DFT results

Q: What does DFT-PBE give for a (10-11)-oriented surface of rhombohedral CuPt (R-3m, no. 166) (thickness t = 6.9 Å)?
A: The work function is 5.25 eV.